Computed values

interstitial Mn in a-SiCN:H with 39 at.% H, charge +2, mean over cells' lowest sites; DFT-r2SCAN (remark: this method missed its lab check; the glass is a bond-switching model); distance from Mn to its nearest neighbor: 2.01 angstrom